Computed values

Compound  Space group  Method  Result
NaSbBr4  C2  r2SCAN+rVV10  in-plane effective electron mass m*e,∥ 0.56 m0; electron density-of-states effective mass 2.5 m0; CB effective density of states at 300 K 9.9e+19 per cm³; energy separation to the next conduction band 0.57 eV; effective hole mass 2.2 m0; in-plane mh* 1.9 m0
plutonium tetrabromide (PuBr₄)  C2/m, monoclinic  r2SCAN+rVV10  in-plane effective electron mass m*e,∥ 18 m0; electron density-of-states effective mass 10 m0; CB effective density of states at 300 K 7.9e+20 per cm³; E(next same-spin CB) − E(lowest CB) 0.00 eV; energy distance to the bottom of the conduction band of opposite spin 1.27 eV; effective hole mass 1.4 m0
Al2Si2O5(OH)4  Cc  r2SCAN+rVV10  in-plane effective electron mass m*e,∥ 0.49 m0; electron density-of-states effective mass 0.48 m0; CB effective density of states at 300 K 8.4e+18 per cm³; energy separation to the next conduction band 0.63 eV; effective hole mass 17 m0; in-plane mh* 13 m0
Cd(IO3)2  P212121  r2SCAN+rVV10  in-plane effective electron mass m*e,∥ 1.8 m0; electron density-of-states effective mass 1.8 m0; CB effective density of states at 300 K 5.8e+19 per cm³; energy separation to the next conduction band 0.03 eV; effective hole mass 3.1 m0; in-plane mh* 3.7 m0
C4H5N9Zn  P21/c  r2SCAN+rVV10  in-plane effective electron mass m*e,∥ 6.4 m0; electron density-of-states effective mass 4.8 m0; CB effective density of states at 300 K 2.7e+20 per cm³; energy separation to the next conduction band 0.00 eV; effective hole mass 12 m0; in-plane mh* 9.7 m0
CdSbI  P2₁/m, monoclinic  r2SCAN+rVV10  in-plane effective electron mass m*e,∥ 0.20 m0; electron density-of-states effective mass 0.32 m0; CB effective density of states at 300 K 4.4e+18 per cm³; energy separation to the next conduction band 0.51 eV; effective hole mass 0.56 m0; in-plane mh* 0.39 m0
PaSbS₄  C2/m, monoclinic  r2SCAN+rVV10  in-plane effective electron mass m*e,∥ 2.1 m0; electron density-of-states effective mass 7.2 m0; CB effective density of states at 300 K 4.8e+20 per cm³; energy separation to the next conduction band 0.13 eV; effective hole mass 0.73 m0; in-plane mh* 0.56 m0
BaHfBr6  C2/m  r2SCAN+rVV10  in-plane effective electron mass m*e,∥ 1.3 m0; electron density-of-states effective mass 1.3 m0; CB effective density of states at 300 K 3.6e+19 per cm³; energy separation to the next conduction band 0.19 eV; effective hole mass 2.1 m0; in-plane mh* 5.6 m0